Simulation summary

Q: What does SCAN give for the (100) surface of Ge2Si (space group Pmn21) (7.8 Å film, hydrogen-capped)?
A: The electron affinity χ is 3.29 eV.

Task: estimate the DFT-HSE06 result for a sheet of In3GaSe4 (space group Pm) (1 monolayer) (remark: doubtful).
Answer: electron affinity χ 3.97 eV

Q: What does DFT-PBEsol give for a (001)-oriented surface of high-temperature clinoenstatite (MgSiO3) (d_slab = 7.4 Å)?
A: The electron affinity χ is 2.87 eV.

Q: What does DFT-PBEsol give for a (110)-oriented surface of cubic Cs3AlF6 (d_slab = 9.8 Å)?
A: The electron affinity χ is 1.66 eV.

Task: estimate the DFT-PBEsol result for a (010)-oriented surface of NbVO5 (space group Cm) (d_slab = 9.3 Å).
Answer: electron affinity χ 5.04 eV

Q: What does HSE06@PBE give for the (11-20) surface of wurtzite ZnS (space group P63mc) (3.8 Å film)?
A: The electron affinity χ is 2.84 eV.
Experiment gives ZnS (zincblende, F-43m) an electron affinity of 3.9 eV.

Task: estimate the SCAN result for a (11-20)-oriented surface of BAlNP (space group R3m) (d_slab = 9.5 Å).
Answer: electron affinity χ 3.89 eV

Q: What does HSE06@PBE give for a (010)-oriented surface of Sn3Ge3SeS2Te3 (space group Cm) (d_slab = 18.6 Å)?
A: The electron affinity χ is 3.92 eV.